[optPBE-vdW] Au5Zn4Ge (110) in P4/mmm, tetragonal, t_film = 4.5 Å (remark: doubtful): work function = 4.81 eV